compound	space group	case	functional	remark	result
CdMnSe2	R3m	-	PBEsol	not the ground state	bulk modulus 55 GPa
SnGeSeTe	-	sheet, uniaxially strained by +1.6% along a shortest lattice vector, transverse dimensions unchanged	LDA	doubtful	CBM depth below vacuum 3.62 eV
PbS2O5	P21/c	-	HSE06@PBE	-	computed band-gap energy 4.96 eV
cubic GaSb	-	-	vdW-DF-cx	-	volume 29.6 Å³ per atom